We ran r²SCAN on a Zn atom (bonded to 4 O at 1.91 to 1.97 Å) in amorphous oxide of Ga and Zn in the atomic ratio 1:5 (defect-free quenched configuration #1) (remark: such values missed their lab check; a learned potential made the glass) and found that its quadrupole coupling C_Q of ⁶⁷Zn is -18.9 MHz and its field-gradient asymmetry η is 0.68.
We ran r²SCAN on a Zn atom (bonded to 4 O; 2.96 Å from the defect) at an O vacancy holding two H (charge 0; as two H on metals; the missing O was bonded to 2 In and 2 Zn; nearest metals Zn at 2.1 Å, Zn at 2.2 Å, In at 2.2 Å, In at 2.5 Å and Zn at 3.5 Å) in amorphous In-Ga-Zn oxide (In:Ga:Zn = 1:1:2) (remark: such values missed their lab check; a learned potential made the glass) and found that its quadrupole coupling C_Q of ⁶⁷Zn is 23.1 MHz and its field-gradient asymmetry η is 0.08.
We ran r²SCAN on a Zn atom (bonded to 4 O; 3.85 Å from the defect) at interstitial H (charge +1; as a hydroxyl; nearest metals In at 2.6 Å, In at 2.7 Å, Zn at 2.9 Å, In at 3.2 Å and In at 3.3 Å) in amorphous phase of In-Ga-Zn-O with 4:2:3 cation stoichiometry (remark: such values missed their lab check; a learned potential made the glass) and found that its quadrupole coupling C_Q of ⁶⁷Zn is -14.4 MHz and its field-gradient asymmetry η is 0.32.
We ran r²SCAN on a Zn atom (bonded to 4 O and 1 H; to 4 O without the defect; 1.85 Å from the defect) at interstitial H (charge -1; as H on metal; nearest metals In at 1.8 Å, Zn at 1.9 Å, Ga at 2.7 Å, In at 2.9 Å and In at 3.3 Å) in amorphous phase of In-Ga-Zn-O with 3:1:1 cation stoichiometry (remark: such values missed their lab check; a learned potential made the glass; usually not the lowest form at this charge; the sign means little, as η is near 1) and found that its quadrupole coupling C_Q of ⁶⁷Zn is 10.5 MHz and its field-gradient asymmetry η is 0.95.
When a Zn atom (bonded to 4 O; 3.99 Å from the defect) at an O vacancy holding one H (charge +1; as H on metal; the missing O was bonded to 4 In; nearest metals In at 1.9 Å, In at 2.3 Å, In at 2.3 Å, In at 2.4 Å and In at 3.8 Å) in amorphous phase of In-Ga-Zn-O with 5:1:6 cation stoichiometry is calculated with r²SCAN (remark: such values missed their lab check; a learned potential made the glass), the quadrupole coupling C_Q of ⁶⁷Zn is -14.4 MHz and the field-gradient asymmetry η is 0.62.
When a Zn atom (bonded to 4 O; to 5 O without the defect; 2.65 Å from the defect) at an O vacancy holding one H (charge +1; as H on metal; the missing O was bonded to 2 Ga and 1 Zn; nearest metals Ga at 1.9 Å, Zn at 2.7 Å, Ga at 3.1 Å, Zn at 3.2 Å and Ga at 3.3 Å) in amorphous InGaZnO4 of low density (5.24 g/cm³) is calculated with HSE06 on r2SCAN geometries (remark: such values missed their lab check; a learned potential made the glass), the quadrupole coupling C_Q of ⁶⁷Zn is 16.0 MHz.
When a Zn atom (bonded to 4 O; 2.40 Å from the defect) at interstitial H (charge +1; as a hydroxyl; nearest metals Zn at 2.4 Å, Zn at 2.4 Å, Zn at 2.5 Å, Ga at 2.6 Å and Ga at 2.7 Å) in amorphous oxide of Ga and Zn in the atomic ratio 1:1 is calculated with HSE06 on r2SCAN geometries (remark: such values missed their lab check; a learned potential made the glass; includes a lasting rearrangement of the glass), the quadrupole coupling C_Q of ⁶⁷Zn is -15.6 MHz.
We ran LAK on r2SCAN geometries on a Zn atom (bonded to 4 O at 1.93 to 2.00 Å) in amorphous phase of In-Ga-Zn-O with 1:1:4 cation stoichiometry (defect-free quenched configuration #2) (remark: such values missed their lab check; a learned potential made the glass) and found that its quadrupole coupling C_Q of ⁶⁷Zn is -6.9 MHz.
We ran HSE06 on r2SCAN geometries on a Zn atom (bonded to 4 O; 2.40 Å from the defect) at an O vacancy (charge 0; the missing O was bonded to 1 In and 3 Zn; nearest metals In at 1.5 Å, Zn at 1.7 Å, Zn at 2.4 Å, Zn at 2.4 Å and In at 3.4 Å) in amorphous oxide of In and Zn in the atomic ratio 1:1 (remark: such values missed their lab check; a learned potential made the glass) and found that its quadrupole coupling C_Q of ⁶⁷Zn is -16.1 MHz.
When a Zn atom (with a share of the trapped electrons; neighbours O at 1.96, 2.07 and 2.13 Å; nearest metal Zn at 2.36 Å; 4.11 Å from the defect) at interstitial H (charge -1; as a hydroxyl; nearest metals Zn at 2.4 Å, Ga at 2.4 Å, Zn at 2.4 Å, Zn at 2.7 Å and Zn at 2.7 Å) in amorphous oxide of Ga and Zn in the atomic ratio 1:2 is calculated with LAK on r2SCAN geometries (remark: such values missed their lab check; a learned potential made the glass; metals trap two of the electrons, and in HSE06 such forms are almost never as stable as charge +1), the quadrupole coupling C_Q of ⁶⁷Zn is -25.4 MHz and the field-gradient asymmetry η is 0.10.
When a Zn atom (bonded to 4 O at 1.91 to 2.05 Å) in amorphous oxide of In and Zn in the atomic ratio 1:3 (defect-free quenched configuration #2) is calculated with r²SCAN (remark: such values missed their lab check; a learned potential made the glass), the quadrupole coupling C_Q of ⁶⁷Zn is -19.2 MHz and the field-gradient asymmetry η is 0.63.
We ran r²SCAN on a Zn atom (bonded to 4 O; 3.87 Å from the defect) at interstitial H (charge -1; as H on metal; nearest metals Zn at 1.6 Å, Zn at 1.7 Å, Zn at 2.4 Å, Zn at 2.6 Å and Zn at 3.1 Å) in amorphous oxide of In and Zn in the atomic ratio 1:5 (remark: such values missed their lab check; a learned potential made the glass; usually not the lowest form at this charge) and found that its quadrupole coupling C_Q of ⁶⁷Zn is 12.1 MHz and its field-gradient asymmetry η is 0.70.